First-principles data

## β-MoSi2 (P6222), +1.8% shear strain between [1-100] and [0001]
PET-OMAD-S (machine-learned potential) results
lowest optical phonon at the zone centre (negative if imaginary): 184.8 cm⁻¹

## Hg2SbI2 (P-1, #2)
r2SCAN+D3(BJ) results
formation energy: -0.40 eV/atom

## AlRu2YSi (I4mm, #107)
MACE-MPA-0 (machine-learned potential) results
elastic constant C44: 39.95 GPa
Poisson's ratio (Hill average): 0.312
longitudinal speed of sound in a polycrystal: 5.438 km/s
transverse speed of sound in a polycrystal: 2.844 km/s
elastic Debye temperature: 363.9 K

## SnCdLi2Te4 (I-4, #82)
SOGGA11 results
electron effective mass: 0.63 m_e